DFT results

Na3Ce3TiS8 (space group R-3m)
functional: DFT-r2SCAN
atomic volume: 24.9 A^3/atom

Nb₂Co₆B (space group Fm-3m, No. 225)
functional: DFT-r2SCAN
magnitude of C_Q(Co): 15.9 MHz
max. NQR freq. (Co): 3.05 MHz
zz component of the B electric-field-gradient tensor in its principal axis system: 0.12 ×10²¹ V/m²
EFG asymmetry parameter η at the B site: 0.00
magnitude of C_Q(B): 0.113 MHz
max. NQR freq. (B): 0.057 MHz

Ti2FeCo (space group P4/mmm)
functional: DFT-r2SCAN
number of 3d electrons per titanium atom in filled states: 2.9
occupied Ti 3d band centre relative to E_F: -2.23 eV
number of 3d electrons per iron atom in filled states: 6.9
occupied Fe 3d band centre relative to E_F: -1.94 eV
number of 3d electrons per cobalt atom in filled states: 7.8
occupied Co 3d band centre relative to E_F: -2.58 eV

BaNiIrGe2 (space group I-4m2)
functional: DFT-r2SCAN
CIELAB lightness L*: 74
CIELAB a*: 9
yellowness (b*): 11
C* value in CIELAB color space: 14